α-germanium, defect pair of a substitutional carbon impurity and the vacancy, at the measured lattice, charge -1, spin 1/2, about Cs symmetry, nucleus: Ge with 4 Ge at 2.44 to 2.48 Å, 3.55 Å from the atom with the most spin
functional: HSE06 hybrid DFT
remark: sensitive to the k-mesh; the isotropic part lacks core polarization
isotropic hyperfine coupling A_iso of the ⁷³Ge nucleus: -13.9 MHz
anisotropic ⁷³Ge hyperfine coupling constant b (A∥ = a + 2b): -2.74 MHz